DFT results

noncentrosymmetric orthorhombic Pca2₁ polymorph of ZrO2, biaxially strained (+3%) (101) film, monodomain state, direction 1 the long axis and direction 3 the polar axis, with P measured from fluorite; PBEsol (remark: not checked against measurements; functionals disagree widely); piezoelectric coefficient e33: -2.49 C/m2
aqueous reaction HF + H6F2O4Si4 (SMILES F[Si]1(F)O[SiH2]O[SiH2]O[SiH2]O1) → SiF3(OSiH2OSiH2OSiH2OH), in pure water, 1 M undissociated molecules, continuum solvation only; PBE0-D3(BJ)/SMD//B3LYP-D4 (remark: checked against only a few measurements; the continuum hydrates HF too weakly); ΔrG(25 °C): 12.9 kJ/mol
gaseous LaF3⁺, doublet, cation of: lanthanum trifluoride; ωB97X-D3(BJ); Hirshfeld charge on La: 1.53 e; minimum Hirshfeld charge on a single F atom: -0.30 e; maximum Hirshfeld partial charge among the F atoms: -0.11 e; integrated spin density on the La atom (Hirshfeld partitioning): -0.02; lowest Hirshfeld spin population on a single F atom: 0.00; maximum Hirshfeld spin population ρs(F): 0.51
4H-SiC [P63mc], B on Si's site next to interstitial H, 4H polytype, charge 0, C3v symmetry, local vibrational mode: the 2nd highest of 3, in a phonon gap; r2SCAN; mode KE fraction on one C (1.09 Å from defect H): 0.48; fraction of the mode's kinetic energy localized on the defect's B atom: 0.09; modal KE fraction (nearby Si, maximum of 3 values): 0.08; fraction of the mode's kinetic energy on a nearby Si atom (2nd largest contribution among 3 such atoms): 0.05; fraction of the mode's kinetic energy localized on the defect's H atom: 0.05; squared amplitude of the normalized mass-weighted eigenvector on a nearby Si atom (3rd largest value among 3 such atoms): 0.04
amorphous-phase Al2O3, one N2 molecule, most favorable site in one cell, center to nearest glass atom 2.35 Å before insertion, shortest contact after insertion 2.20 Å for N–Al; r2SCAN on r2SCAN+rVV10 geometries (remark: not checked against measurements; a learned potential made the glass; for the intact gas, which may also react with the glass); insertion energy (from the gas phase, negative when bound): 1.75 eV
CH3C(O)CH2O adsorbate on Cu(111); rev-vdW-DF2 (remark: this method missed its lab check); formation energy referenced to gas-phase CH4, H2O and H2: 3.34 eV
polar o-Hf0.5Zr0.5O2 with 6.25% of the cations replaced by Co and 3.12% of the O sites left vacant as compensation, cell relaxed to zero stress, single Hf15Zr15Co2O62 SQS, all units switched together via the tetragonal structure; PBEsol (remark: not checked against measurements; the tetragonal structure is distorted); activation barrier for ferroelectric switching: 36.9 meV per formula unit; energy of the polarization-reversed state with respect to the starting state, for a fixed dopant arrangement: 4.7 meV per formula unit; switched charge density along c divided by two (Ps): 46.9 μC/cm²
gaseous Ti(SH)4⁺, doublet, cation of: tetrakis(sulfanyl)titanium; ωB97X-D3(BJ); zero point energy (ZPE): 0.995 eV
InGaZnO4 in a low-density amorphous state at 4.75 g/cm³, In atom (with a share of the trapped electrons; neighbours O at 2.06, 2.13 and 2.22 Å; nearest metal Zn at 2.92 Å; 5.11 Å from the defect) at interstitial H (charge -1; as a hydroxyl; nearest metals Zn at 2.3 Å, In at 2.6 Å, In at 2.7 Å, In at 2.8 Å and Ga at 2.9 Å); r2SCAN (remark: such values missed their lab check, which had only other elements; a learned potential made the glass; metals trap two of the electrons, and in HSE06 such forms are almost never as stable as charge +1; includes a lasting rearrangement of the glass); ¹¹⁵In quadrupolar coupling constant C_Q: 245 MHz; electric field gradient asymmetry parameter: 0.71
interstitial H in a stack of amorphous HfO2 between TiN(111) electrodes with 5.2 extra O per nm², interface 1, 0.9 Å from the electrode's surface plane, 8.6×10¹³ /cm²; PBEsol (remark: one site in one model); defect-induced gain in Bader electrons of the electrode: -0.20; Bader effective charge of the H atom (negative = electrons gained): -0.60 e
amorphous TiO2 film surface with an areal OH density of 4.1/nm², reaction O-H* + Hf(NO3)4 → O-Hf(NO3)3* + HNO3, 1.46 nm² supercell, gas pressure 10 Pa; transition-state theory on r2SCAN+rVV10 (remark: this method missed its lab check on sticking probabilities; one patch of a glass that a learned potential made); Arrhenius activation energy at 250 °C, relative to the adsorbed state: 0.79 eV; base-10 logarithm of the Arrhenius A factor for reaction from the adsorbed precursor state in s⁻¹ at 250 °C: 13.5; decadic logarithm of the rate coefficient in s⁻¹ for reaction out of the adsorbed state at 250 °C: 5.9; log10(k_rev/s⁻¹) at 250 °C: 11.6; log10 γ (γ = reaction probability per collision) at 250 °C: -0.3
polar orthorhombic (Pca21) Hf0.5Zr0.5O2 with Ge on 6.25% of the cation sites, (111) film at 0% biaxial strain, one quasi-random Hf15Zr15Ge2O64 cell, uniform polarization reversal through the tetragonal structure; r2SCAN+rVV10; mean anion travel with respect to the cation sublattice: 0.483 Å; Z* of an anion averaged over its travel: -1.93 e
contact between two (001) faces of CoSi in the B20 structure with 7.8 carbon atoms per square nanometer in between, stack given from the bottom upwards, close-packed rows aligned; PBEsol + Landauer transport (remark: the same calculation in r2SCAN missed its lab check on sharp joins of pure metals; an idealized interface; sensitive to the cell, as the crystal has few channels; its magnetic state is unsure; a lower structure may exist); spin-up specific resistance: 86.9 fΩ m²; specific resistance for spin-down electrons: 87.2 fΩ m²
AlCl3 adsorbed on low-cristobalite SiO2(101) with a surface OCH3 density of 4.9 nm⁻², molecular adsorbate, areal density 0.61 nm⁻²; RPBE-D3//r2SCAN+rVV10 (remark: not checked against measurements; counts from the monomer, though the vapour can be largely dimers; at best metastable, as a reacted form is lower in r2SCAN+rVV10); adsorption energy E_ads (negative = exothermic): -1.30 eV
pristine Ru(0001), MoO2Cl2 adsorbed on a full inhibitor layer of 3-hexyne (bound by hexyne → C6H9* + ½ H2; 3.2 per nm²), in-plane cell area 1.57 nm²; transition-state theory on rev-vdW-DF2//r2SCAN+rVV10 (remark: not checked against measurements; with estimated vibrations); lg(k_des/s⁻¹), molecular desorption, T = 250 °C: 12.4
free pair of neutral helium and lead atoms, energies in the center-of-mass system, collision at zero impact parameter, lowest state found; scalar-relativistic r2SCAN (remark: not checked against measurements); apsis of the collision at 300 eV: 0.4949 Å; apsis of the collision at 1000 eV: 0.3131 Å; apsis of the collision at 3000 eV: 0.1894 Å
anatase-phase TiO2 in which 4 Al and 4 Ta replace Ti atoms in a cell of 8 formula units, most favorable arrangement found, no external stress; r2SCAN+rVV10 (remark: this method missed its lab check; these methods wrongly put other TiO2 phases below rutile); ΔE_tot w.r.t. the rutile-type phase: 58.2 meV per formula unit
F_i in a-In-Ga-Zn-O (In:Ga:Zn = 2:1:1), fluoride site in the -1 state, F–cation distances 2.05 Å (Ga) and 2.41 Å (In), EF at the CB edge, ref. ½F2; HISS (remark: a learned potential made the glass; not checked against measurements; one site in one model); formation energy at charge -1: -2.87 eV
amorphous HfO2 with 6.7 OH per nm², trimethylaluminium adsorbed, 1.19 nm² cell; transition-state theory on optB88-vdW//r2SCAN+rVV10 (remark: not checked against measurements; one patch of a glass that a learned potential made); activation energy for molecular desorption from the Arrhenius equation at 250 °C: 1.47 eV; lg(k_des/s⁻¹), molecular desorption, T = 150 °C: 1.6; lg(k_des/s⁻¹), molecular desorption, T = 250 °C: 5.0; lg(k_des/s⁻¹), molecular desorption, T = 350 °C: 7.3; lg(k_des/s⁻¹), molecular desorption, T = 450 °C: 8.9
4H-SiC (P63mc) with Bi on 1.56% of the Si sites (7.6×10²⁰ cm⁻³), periodic array of neutral dopants, site beside 4 C (quasi-cubic), at the undoped r2SCAN lattice, a competing form, moved to the site beside 4 C (hexagonal), site symmetry 3m; r2SCAN (remark: not checked against measurements); energy referenced to the most stable defect geometry with local symmetry 3m: 0.12 eV; avg. NN bond length at the Bi atom: 2.150 Å; shortest distance from Bi to an atom in its first coordination shell: 2.148 Å; length of the longest bond between bismuth and its nearest neighbours: 2.154 Å; off-site displacement of the bismuth atom: 0.01 Å
Ga2O3 with an amorphous structure, Ga atom (bonded to 4 O at 1.81 to 1.90 Å), quenched sample no. 2, free of defects; r2SCAN with semicore states (remark: such values missed their lab check; a learned potential made the glass); ⁷¹Ga quadrupolar coupling constant C_Q: 28.8 MHz
non-crystalline In–Ga–Zn oxide with [In]:[Ga]:[Zn] = 3:1:1, In atom (bonded to 5 O; to 6 O without the defect; 2.76 Å from the defect) at an O vacancy (charge 0; the missing O was bonded to 3 In and 1 Ga; nearest metals In at 1.7 Å, Ga at 1.7 Å, In at 2.6 Å, In at 2.8 Å and In at 3.5 Å); LAK on r2SCAN geometries (remark: such values missed their lab check, which had only other elements; a learned potential made the glass); ¹¹⁵In quadrupolar coupling constant C_Q: 301 MHz
the reaction MoCp2* → Mo(cyclo[CCHCHCHCH])(Cp)* + H* on Si-terminated Mo3Si(110); harmonic transition-state theory on rev-vdW-DF2 (remark: this method missed its lab check on barriers); log10 of the forward rate constant in s⁻¹ at 200 °C: 10.1; log10 of the forward rate constant in s⁻¹ at 300 °C: 10.7; log10 of the forward rate constant in s⁻¹ at 400 °C: 11.2; log10(k_rev/s⁻¹) at 300 °C, per site at unit coverages: 3.3
wurtzite ZnO with Na on 25% of the cation sites and Ga on 25% of the cation sites, stress-free, one quasi-random Zn24Na12Ga12O48 cell, uniform polarization reversal through the layered hexagonal structure; r2SCAN+rVV10; mean anion travel with respect to the cation sublattice: 1.198 Å; Z* of an anion averaged over its travel: -2.02 e
free pair of neutral sodium and zirconium atoms, lowest electronic state found, relative to the separated-atom limit; scalar-relativistic LDA (remark: not checked against measurements); two-body interaction energy at 0.5 Å separation: 904.1 eV; two-body interaction energy at 0.6 Å separation: 507.3 eV; two-body interaction energy at 0.7 Å separation: 293.9 eV; two-body interaction energy at 0.8 Å separation: 181.1 eV; two-body interaction energy at 0.9 Å separation: 118.1 eV; two-body interaction energy at 1 Å separation: 79.92 eV
interstitial nitrogen within the layer of free-standing single-layer 2H-MoSe2; dielectric-dependent range-separated hybrid r2SCAN (remark: the same atoms are lower as another defect; such values missed their lab check); (+1/0) charge transition level above the VBM: 0.54 eV; (+1/0) charge transition level below the CBM: 1.90 eV; ε(+1/0) vs. vacuum: -5.45 eV; (0/-1) charge transition level above the VBM: 2.30 eV; (0/-1) charge transition level below the CBM: 0.14 eV; ε(0/-1) vs. vacuum: -3.69 eV
Ga-Zn-O in the amorphous phase (Ga:Zn at. ratio 1:5), O atom (bonded to 4 Zn at 1.97 to 2.03 Å), quenched sample no. 1, free of defects; LAK on r2SCAN geometries (remark: such values missed their lab check; a learned potential made the glass); ¹⁷O C_Q: 3.60 MHz
gas-phase dissociative ionization e⁻ + SiH3(CH2Ph) → SiH3⁺ + CH2Ph + 2 e⁻; PBE0-D3(BJ)//ωB97X-D3(BJ) (remark: not checked against measurements); thermochemical threshold Eth(0 K): 11.27 eV
gaseous Ga(NEtMe)3⁺, doublet, cation of: tris(ethylmethylamido)gallium; ωB97X-D3(BJ); shortest centre–ligand Ga–N bond distance: 1.789 Å; max. central atom-ligand distance d(Ga-N): 2.015 Å; minimum bond angle θ(N–Ga–N): 104 degrees; maximum N-Ga-N angle: 148 degrees
rhombohedral In3Te4 [R-3m], structure optimized with r2SCAN; r2SCAN+SOC + Boltzmann transport with a constant relaxation time (remark: the same calculation in r2SCAN missed its lab check on Hall coefficients for a constant mean free path; without dispersion, so weakly bound layers or chains may lie too far apart; so anisotropic that a polycrystal's value can lie far from the mean); normal Hall coefficient at 295 K (low field along a, negative for n-type conduction): -22.7 ×10⁻¹⁰ m³/C; ordinary weak-field Hall coefficient at 295 K with the field along the c axis (negative for electron-like carriers): -13.6 ×10⁻¹⁰ m³/C; direction-averaged initial slope dρ_H/dB of the ordinary Hall resistivity at 295 K (negative if electron-like): -19.7 ×10⁻¹⁰ m³/C
the gas-phase dissociative ionization e⁻ + SiH2(CF3) → SiH2 + CF3⁺ + 2 e⁻; CCSD(T)//ωB97X-D3(BJ) (remark: not checked against measurements); thermochemical threshold Eth(0 K): 11.65 eV
rearranged form of bare β-Si3N4(0001), recoil ejection of N from the surface, N recoil perpendicular to and away from the surface, outermost site, 2 N–Si surface bonds, cell area 1.50 nm², 0 K; HSE06 on r2SCAN geometries (remark: not checked against measurements); vertical dissociation energy for removing a neutral nitrogen atom at fixed geometry: 7.47 eV